Simulation summary

r2SCAN gives Ca2Ge7O16 in No. 117 a percent change of axes for 1 percent of volume (a) of 0.37 and a percent change of axes for 1 percent of volume (c) of 0.26.

r2SCAN predicts that 4H-SiC in P63mc has a percent change of axes for 1 percent of volume (a) of 0.33 and a percent change of axes for 1 percent of volume (c) of 0.33.

r²SCAN+rVV10 gives FeTe in Cmme a percent change of axes for 1 percent of volume (a) of 0.18, a percent change of axes for 1 percent of volume (b) of 0.23 and a percent change of axes for 1 percent of volume (c) of 0.59.

r²SCAN+rVV10 predicts that Ba2ZnS3 in Pnma has a percent change of axes for 1 percent of volume (a) of 0.33, a percent change of axes for 1 percent of volume (b) of 0.38 and a percent change of axes for 1 percent of volume (c) of 0.28.

r2SCAN gives LaY3O6 in C2 a percent change of axes for 1 percent of volume (a) of 0.34, a percent change of axes for 1 percent of volume (b) of 0.32 and a percent change of axes for 1 percent of volume (c) of 0.35.

r2SCAN predicts that BaAlGeH in No. 156 has a percent change of axes for 1 percent of volume (a) of 0.24 and a percent change of axes for 1 percent of volume (c) of 0.51.

r2SCAN gives GeS2 in No. 122 a percent change of axes for 1 percent of volume (a) of 0.57 and a percent change of axes for 1 percent of volume (c) of -0.13.

r2SCAN gives Ag2NiCr3Se8 in R-3m a percent change of axes for 1 percent of volume (a) of 0.35 and a percent change of axes for 1 percent of volume (c) of 0.29.